Calculations on the carbon vacancy neighboring oxygen on the carbon site in 4H-SiC (h and k C sites, moment 0 μB for q = 0 and 1 μB for q = -1, metastable structure for q = 0) with r2SCAN + one-dimensional multiphonon theory with HSE06 coupling (remark: such values missed their lab check badly, and real capture can be far faster) yield a direct multiphonon electron capture cross-section at 300 K, charge state 0 of 7e-16 cm².

Calculations on calcium on the gallium site neighboring boron on the gallium site in hexagonal GaN (total spin moment of 2 μB in the +1 charge state and 1 μB in the 0 charge state) with DD-r2SCAN + one-dimensional multiphonon theory with HSE06 coupling (remark: the same atoms are lower as another defect; from an extrapolated curve; such values missed their lab check badly, and real capture can be far faster) yield a direct nonradiative multiphonon hole capture cross section at T = 300 K, initial charge state 0 of 2.5e-14 cm².

Calculations on the gallium vacancy neighboring tungsten on the indium site in monoclinic InGaZnO4 [P2/m] (cations ordered, In site, first shell of 6 O with mean distance 2.19 Å, m_tot = 2 μB at q = +2 and 1 μB at q = +1) with r2SCAN + one-dimensional multiphonon theory with HSE06 coupling (remark: one charge would lose its carrier to a band; such values missed their lab check badly, and real capture can be far faster) yield a direct nonradiative multiphonon hole capture cross section at T = 300 K, initial charge state +1 of 3.1e-21 cm².

Calculations on carbon on the aluminum site in corundum (Al2O3) (total spin moment of 1 μB in the +2 charge state and 0 μB in the +1 charge state) with DD-r2SCAN + one-dimensional multiphonon theory with HSE06 coupling (remark: from an extrapolated curve; such values missed their lab check badly, and real capture can be far faster) yield a direct nonradiative multiphonon hole capture cross section at T = 300 K, initial charge state +1 of 4.7e-18 cm².